Simulation summary

1. a-In–Ga–Zn–O with cation ratio In:Ga:Zn = 1:3:2, O atom (neighbours Ga at 1.90 Å (which has 5 O), Ga at 1.94 Å (4 O), Zn at 2.18 Å (4 O), In at 2.25 Å (5 O); 1.91 Å from the defect) at an O vacancy (charge +2; the missing O was bonded to 3 Ga; nearest metals Ga at 1.9 Å, Ga at 1.9 Å, Ga at 2.4 Å, Zn at 2.7 Å and Zn at 3.1 Å): HSE06 ΔSCF on r2SCAN geometries (remark: not checked against measurements; a learned potential made the glass; without the cell's charged background, about 0.2 eV higher per unit of positive charge) O 1s chemical shift in binding energy, referenced to the average of all O sites in the defect-free film 0.81 eV
2. aqueous conversion of [Zr(CHO2)(OH)3(H2O)2] (distorted octahedral, singlet, ligand bound by 1 carboxyl O) to [Zr(CHO2)(OH)3(H2O)] (octahedral, singlet, ligand bound by 2 carboxyl O), balanced by liquid water; ligand, in any protonation state: formate: ωB97M-V/SMD//B3LYP-D4 with no outer waters (remark: not checked against measurements) standard ΔG at 25 °C 10.1 kJ/mol
3. the aqueous cleavage of the Si-N bond of Si(SiH3)(NH2)2-NHSiH3 (a cluster model of silicon-rich nitride) by F⁻, 3 further explicit waters, etchant at 1 mol/L, associative path: PBE0-D3(BJ)/SMD//B3LYP-D4 (remark: this method missed its lab check; the vibrations don't confirm a saddle; ωB97M-V's Si-N barriers are far below those from measured etch rates) maximum Gibbs energy rise from the reactants or any minimum to a later transition state at 25 °C 79.3 kJ/mol, log10 of the pseudo-first-order Eyring rate constant per bond in s⁻¹ at 25 °C and 1 mol/L etchant -1.1
4. In-Ga-O in the amorphous phase (In:Ga at. ratio 3:1), In atom (bonded to 6 O; 3.40 Å from the defect) at interstitial H (charge -1; as H on metal; nearest metals In at 1.7 Å, Ga at 2.3 Å, In at 3.0 Å, Ga at 3.2 Å and Ga at 3.2 Å): DFT-r2SCAN (remark: such values missed their lab check, which had only other elements; a learned potential made the glass; the structure isn't a minimum in HSE06; usually not the lowest form at this charge; includes a lasting rearrangement of the glass) ¹¹⁵In nuclear quadrupole coupling constant (C_Q) 148 MHz, asymmetry ηQ of the quadrupole coupling tensor 0.83
5. SiHCl adsorbed on Si-terminated NbSi2(10-12): optB88-vdW//rev-vdW-DF2 (remark: the same calculation in rev-vdW-DF2 missed its lab check) ΔEf (vs. SiH4(g), HCl(g), H2(g)) -1.56 eV
6. polar orthorhombic (Pca21) Hf0.5Zr0.5O2 with Ti on 6.25% of the cation sites, (001) film at -3% biaxial strain, one quasi-random Hf15Zr15Ti2O64 cell, uniform polarization reversal through the tetragonal structure: HSE06 on r2SCAN+rVV10 geometries calculated band gap (at the transition state) 4.8 eV
7. clean tungsten (110) surface, reaction [C8H20NSi]* + HfCl4 → Cl* + [C8H20NSi]HfCl3* at a full inhibitor layer of butyl(dimethylamino)dimethylsilane (bound by SiMe2(nBu)(NMe2) → SiC8H20N* + ½ H2; 2.0 per nm²), supercell area 1.48 nm², p_gas = 10 Pa: transition-state theory on r2SCAN+rVV10 (remark: not checked against measurements; from a constrained structure, not a true saddle; the product can fall back, so it assumes a further step that takes 1 s; with estimated vibrations) lg(r_net / s⁻¹) per site, competing pathways excluded, T = 150 °C -19.4, lg(r_net / s⁻¹) per site, competing pathways excluded, T = 250 °C -18.4, lg(r_net / s⁻¹) per site, competing pathways excluded, T = 350 °C -17.7
8. gas-phase dissociation GaH3(NCMe)⁻ → GaH2(NCMe)⁻ (as loosely held pieces) + H, NCMe: acetonitrile: ωB97M-V//ωB97X-D3(BJ) (remark: not checked against measurements) energy change on dissociation at 0 K 2.46 eV
9. an extra Al atom in hydrogenated amorphous silicon nitride (SiN:H) with 20% H, mean over cells' lowest sites: HSE06 on r2SCAN geometries (remark: not checked against measurements; the glass is a bond-switching model; an electronic state is unsure; charge or spin leaves the guest in some cells; the guest binds to a flaw of the glass in some cells) (0/+) CTL above the VBM 3.70 eV
10. ordered Hf0.5Zr0.5O2 in P-1, no. 2, bromine-on-oxygen substitution (BrO), ordered alloy, host site 2i (neighbors: 1 × Hf, 2 × Zr, 1 × O, ⟨d⟩ = 2.20 Å): DFT-HSE06 (remark: this method missed its lab check on levels) zero-phonon transition energy for hole capture by the q = 0 defect 4.90 eV, lattice reorganization energy λ (h⁺ capture, initial q = 0) 0.80 eV, ⟨ħω⟩ (h⁺ capture, initial q = 0) 66 meV, lower bound to the Huang-Rhys S factor for hole capture at a centre in charge state 0 12.1, crossing-point barrier for nonradiative multiphonon hole capture by the center in charge state 0 5.24 eV, peak emission energy Eem for hole capture at charge 0 (if radiative) 4.10 eV
11. Ru(0001) slab with H adatoms in threefold fcc sites at full monolayer coverage, N atom (in C10H31N5Ta, which has no bond to the surface; bonded to 2 C and Ta; N-C 1.44 to 1.45 Å, N-Ta 2.02 Å) of reacted Ta(NMe2)5 (turned into C10H31N5Ta (with H from the slab, with no bond to the surface)), coverage = 0.99/nm2: r2SCAN+rVV10 (remark: other products may be lower) height above the topmost non-hydrogen atom of the adsorbate-free surface 6.4 Å
12. Ti in P63/mmc, randomly placed interstitial H atoms, 3.1 per 100 lattice sites: DFT-PBEsol typical nearest-neighbor distance d(H–H) 4.86 Å, typical interatomic distance from hydrogen to the closest titanium atom 2.05 Å, typical nearest-neighbor distance d(Ti–Ti) 2.83 Å
13. zinc-blende GaAs, diffusion of interstitial germanium, path: the lowest for long-range travel, charge +2: DFT-HSE06 (remark: the same calculation in r2SCAN missed its lab check) lowest principal value of the migration dipole tensor, P_saddle − ⟨P_ground⟩ with the ground state averaged over its orientations (positive when it dilates the lattice) -1.0 eV, intermediate principal component of the activation elastic dipole, saddle point minus orientation-averaged ground state (positive if it expands the crystal) 2.0 eV, maximum eigenvalue of the elastic dipole difference P_saddle − ⟨Pgs⟩, with ⟨ ⟩ the average over orientations (positive = expansive) 11.1 eV
14. Al-atom interstitial in amorphous SiCN:H film material with hydrogen concentration of 21 at.%, charge state +2, EF at midgap, averaged over the lowest-energy site of each cell: HSE06 on r2SCAN geometries (remark: not checked against measurements; the glass is a bond-switching model; the guest binds to a flaw of the glass in some cells; charge or spin leaves the guest in some cells; the glass settled further in some cells) solution energy relative to an isolated Al atom -3.59 eV
15. Si(100)-2×1 with each dimer capped by one NH2 and one H and all NH2 aligned along one side of the row, etch step (*Si)2(*SiH)Si(NH2) + HF(g) → (*Si)(*SiH)SiF(NH2) + *SiH (HF breaking the Si-Si back bond), supercell cross-section 1.18 nm²: transition-state theory on RPBE//r2SCAN+rVV10 (remark: r2SCAN+rVV10 missed its lab check on barriers) log10 reaction rate (s⁻¹ per free site, from gas, 1 Torr, 250 °C) -9.4, log10 reaction rate (s⁻¹ per free site, from gas, 1 Torr, 600 °C) -4.3, log10 of the elementary-step rate constant in s⁻¹ from the adsorbed state at T = 25 °C -16.1, log10 of the elementary-step rate constant in s⁻¹ from the adsorbed state at T = 250 °C -3.5, log10 of the elementary-step rate constant in s⁻¹ from the adsorbed state at T = 600 °C 3.4
16. adsorbed TiF4 on clean anatase-TiO2(101), molecularly adsorbed at 0.86 per nm²: r2SCAN+rVV10 surface deformation energy 0.87 eV, E_def(adsorbate) 1.44 eV, interaction term of the adsorption energy, with adsorbate and surface in their deformed geometries -3.90 eV, Ec^nl contribution to E_ads -0.34 eV, zero-point vibrational energy difference upon adsorption 0.04 eV, maximum harmonic frequency of the adsorbate 756 1/cm
17. Ga-Zn-O in the amorphous phase (Ga:Zn at. ratio 1:2), O atom (bonded to 1 Ga and 2 Zn; 2.76 Å from the defect) at interstitial H (charge -1; as H on metal; nearest metals Ga at 1.5 Å, Zn at 2.2 Å, Zn at 2.3 Å, Zn at 2.9 Å and Zn at 3.4 Å): DFT-r2SCAN (remark: such values missed their lab check; a learned potential made the glass; usually not the lowest form at this charge; the sign means little, as η is near 1) ¹⁷O quadrupole coupling constant (C_Q) 3.97 MHz, asymmetry ηQ of the quadrupole coupling tensor 0.91
18. amorphous Si3N4 with 4.3 NH2 and 4.3 NH per nm², ethanol adsorbed, 1.16 nm² cell, gas at 10 Pa: transition-state theory on optB88-vdW//r2SCAN+rVV10 (remark: not checked against measurements; one patch of a glass that a learned potential made; the slab has a lower form) base-10 logarithm of the equilibrium fractional coverage of the intact adsorbate at 250 °C, without reactions -4.4
19. fcc Ir, niobium-vacancy complex (NbIr–VIr), ground-state configuration along the migration path: RPBE (remark: a rival form or path lies close; the same calculation in PBEsol missed its lab check) trace of the relaxation volume tensor -2.7 Å³
20. tetragonal P42/nmc HfO2 with Sc substituting 6.25% of the cation sites and charge-compensating vacancies on 1.56% of the O sites, εxx = εyy = 0% referred to the polar phase's (111) plane, this phase's own lowest-energy orientation, one SQS realization, Hf30Sc2O63: DFT-r2SCAN (remark: the same calculation in r2SCAN+rVV10 missed its lab check; the tetragonal cell is distorted, and is tetragonal only on average) mean static relative permittivity at constant strain 32.0, out-of-plane static dielectric constant (constant strain, fourfold axis ~55° from the surface normal) 28.1, smallest principal component of the clamped static dielectric tensor 20.6, middle principal static relative permittivity at fixed strain 29.2, maximum principal static dielectric constant, strain-clamped 46.1
21. beta-Ga2O3 in C2/m, no. 12, interstitial nitrogen (N_i), charge +2, spin 1/2, about C1 symmetry, nucleus: Ga with 6 O at 1.90 to 2.05 Å, 2.77 Å from the atom with the most spin: r2SCAN on HSE06 geometries ⁶⁹Ga quadrupole coupling constant 7.43 MHz, Voronoi spin population of the atom 0.015 electrons
22. a free-standing (100) film of 6 cation layers cut from monoclinic (P21/c) HfO2, at +1.5% biaxial strain, bare: r2SCAN+rVV10 (remark: this method missed its lab check) percent change in the distance between cation planes 1 and 2 with respect to the bulk (counting inward from each surface and averaging the two) -2.5 %, percent change in the distance between cation planes 2 and 3 with respect to the bulk (counting inward from each surface and averaging the two) 0.1 %, percent change in the distance between cation planes 3 and 4 with respect to the bulk (counting inward from each surface and averaging the two) -0.3 %
23. P at the Σ19 (116) symmetric tilt grain boundary about [1-10] in bcc Mo, Γ = 1/0.61 atoms/nm²: DFT-PBEsol (remark: only its sign in r2SCAN was checked against measurements) change in Griffith work of interfacial separation per solute atom (Rice-Wang, negative if embrittling), solute kept at the site where cleavage finds it -0.38 eV
24. reaction ZrH2F(g) + e⁻ → ZrH2(g) + F⁻(g): ωB97M-V//ωB97X-D3(BJ) (remark: not checked against measurements) thermochemical threshold at 0 K 3.60 eV
25. silyl-transfer reaction MoO2Cl2 + SiH4 → MoO2(SiH3)Cl + HCl in the gas phase: r2SCAN-D4//ωB97X-D3(BJ) (remark: not checked against measurements; a species has a lower, rearranged form) molar reaction enthalpy ΔrH at T = 298 K 122.1 kJ/mol
26. hydroxylated (-111) surface of monoclinic ZrO2 with 4.5 bridging OH groups per nm², C atom (bonded to H and 2 O, and to O of the surface) of intact adsorbed HCOOH, coverage = 0.75/nm2: HSE06 ΔSCF on r2SCAN+rVV10 geometries (remark: not checked against measurements; at best metastable, as a reacted form is lower; a bond of the surface opens) ΔEb(C 1s) relative to the C site with bonds to H and 2 O in an isolated HCOOH molecule -2.10 eV
27. reaction 5 TaCl5(g) + 25/3 NH3(g) → Ta5N6(s) + 7/6 N2(g) + 25 HCl(g): optB88-vdW//rev-vdW-DF2 (remark: this method missed its lab check, putting depositions too far uphill) ZPE-uncorrected reaction energy (electronic energies only) 13.73 eV, ΔrG at 200 °C, pi = 1 bar for every gas 3.98 eV, ΔrG at 300 °C, pi = 1 bar for every gas 2.46 eV, ΔrG at 400 °C, pi = 1 bar for every gas 0.93 eV
28. transfer of one I atom from adsorbed cyclo[CH(SiI)CHCHCHCH] to the surface, giving cyclo[CH(Si)CHCHCHCH]*, on the silicon-terminated (10-12) facet of TaSi2: harmonic transition-state theory on optB88-vdW//rev-vdW-DF2 (remark: the same calculation in rev-vdW-DF2 missed its lab check on barriers; the barrier may be too low, as DFT didn't follow the whole path) log10(k1/s⁻¹), forward step, T = 200 °C 10.9, log10(k1/s⁻¹), forward step, T = 300 °C 11.2, log10(k1/s⁻¹), forward step, T = 400 °C 11.3
29. aqueous reaction of H3PO4 with B(OH)2-OSi(OH)3 (a model cluster for borosilicate glass) that breaks the B–O bond, associative attack at 1 molar etchant, with 2 more water molecules included explicitly: PBE0-D3(BJ)/SMD//B3LYP-D4 (remark: this method missed its lab check; the change with temperature is unreliable) log10 of the pseudo-first-order Eyring rate constant per bond in s⁻¹ at 80 °C and 1 mol/L etchant 3.4, log10 of the pseudo-first-order Eyring rate constant per bond in s⁻¹ at 160 °C and 1 mol/L etchant 3.2
30. cubic BAs, nitrogen-on-arsenic substitution (NAs), off-site N, q = -1, total spin moment 1 μB: DFT-r2SCAN N off-centering distance d_off 0.50 Å
31. InGaZnO4 in a low-density amorphous state at 5.53 g/cm³, O atom (bonded to 3 In at 2.07 to 2.22 Å), pristine, quenched model 4: HSE06 on r2SCAN geometries (remark: such values missed their lab check; a learned potential made the glass) ¹⁷O quadrupole coupling constant (C_Q) 3.88 MHz
32. SiO2 on 4H-SiC(0001) and (000-1), C dangling bond (backed by three Si, a C adatom over a second-layer C) with added F (charge 0; 1.1 Å into the amorphous SiO2 from the interface at the Si face (0001) of 4H-SiC; nearest its centre are C at 0.7 Å, F at 0.7 Å and Si at 2.5 Å) in a stack: PBEsol on HSE06 geometries (remark: atoms' shifts narrowly missed their lab check; one small model of the interface) defect-induced O 1s BE shift in the initial-state approximation (one atom, 3.4 Å from the defect center) -0.06 eV, defect-induced Si 2p BE shift in the initial-state approximation (one atom, 3.6 Å from the defect center) -0.11 eV, defect-induced O 1s BE shift in the initial-state approximation (one atom, 3.6 Å from the defect center) -0.10 eV, defect-induced O 1s BE shift in the initial-state approximation (one atom, 3.8 Å from the defect center) -0.06 eV, defect-induced ΔEB(C 1s) (initial state, averaged over 2 atoms 3.8 Å from the defect center) 0.01 eV, defect-induced ΔEB(C 1s) (initial state, averaged over 2 atoms 3.9 Å from the defect center) 0.02 eV